DFT results

elementary step HCOOH* ⟶ COOH* + H* on a Rh(211) surface precovered with hexafluoroacetylacetonate at 1.7 nm⁻², 1.78 nm² cell, hfac: hexafluoroacetylacetonate
functional: rev-vdW-DF2
remark: this method missed its lab check on clean surfaces' barriers; the layer has a lower arrangement that the search missed; the search may have missed a lower arrangement of the layer; the saddle is mainly another motion than the bond's breaking
activation energy (Ea) relative to the adsorbed reactant state: 0.48 eV
reverse barrier height, Eb,rev, from products at infinite separation on the surface: 1.14 eV

bond scission of adsorbed CCO that gives C2* and O* on iridium (100)
functional: optB88-vdW//rev-vdW-DF2
remark: the same calculation in rev-vdW-DF2 missed its lab check
activation energy (Ea) relative to the adsorbed reactant state: 2.52 eV

the reaction N2H4* → 2 NH2* on Mo(321) precovered with 10.8 F per nm², 1.11 nm² cell
functional: RPBE//rev-vdW-DF2
remark: the layer rearranges into a higher form than its reference, and a lower one may exist
activation energy (Ea) relative to the adsorbed reactant state: 0.75 eV

the reaction Ru(C2H5)Cp(CO)2* → RuCp(CO)2* + C2H5* on Ru(10-15) precovered with 8.9 O per nm², 1.69 nm² cell
functional: rev-vdW-DF2
remark: this method missed its lab check on clean surfaces' barriers; the layer rearranges into a higher form than its reference, and a lower one may exist; the layer has a lower arrangement that the search missed; the program warned about an electronic state; the search may have missed a lower arrangement of the layer
activation energy (Ea) relative to the adsorbed reactant state: 1.15 eV